First-principles data

| crystal | symmetry | functional | result | measured |
|---|---|---|---|---|
| tetragonal Np (neptunium) | #129 | PBEsol+SOC | density of states within about 0.2 eV of the Fermi energy 2.352 states/eV per atom; average vF 1.794 10⁵ m/s | - |
| anatase-type zirconia | #141 | RPA@r2SCAN | formation energy from the elements -3.62 eV per atom | ZrO2 (phase not stated): formation enthalpy = -1090 kJ/mol (298 K) |
| orthorhombic MnPtCo₄ | #65 | mBEEF | net spin moment 1.89 Bohr magnetons per atom | - |
| orthorhombic Y₂Ga₄ScAlN₈ | #38 | r2SCAN50 | strong-absorption onset (α = 10 μm⁻¹) 6.337 eV; R at 589 nm 12.89 %; refractive index at a wavelength of 589 nm 2.121; imaginary part of the refractive index at 589 nm 0.000; refractive index at a wavelength of 193 nm 2.703; imaginary part of the refractive index at 193 nm 0.175 | - |